Calculated properties

PBEsol+DMFT gives a neutral Ir-on-Co antisite (next to 4 Fe and 8 Ir) in FeIr4Co3 (I4/mmm) (32-atom cell) a largest lasting magnetic moment of any d shell in the paramagnetic regime of 1.648 μ_B and a maximum short-time (τ = 0) d-shell moment of 2.326 μ_B.
HSE06 gives Sr$_{2}$LaInTe$_{4}$ (P2/m, no. 10) a calculated widest DOS gap near the Fermi level E$_{F}$ of 0.497 eV and a calculated E$_{gap}$ (HOMO-LUMO) of 0.497 eV.
HSE06 predicts that a (100)-cut slab of Hf$_{3}$Al$_{2}$ (film thickness ~11 Å) has a calculated VBM–CBM gap of 0.00 eV.
PBEsol gives Pd replacing Si in orthorhombic silicon(IV) selenide (site fraction 1/16) (remark: doubtful: it includes the strain energy of another functional's geometry) a substitution energy E$_{sub}$ of 2.25 eV.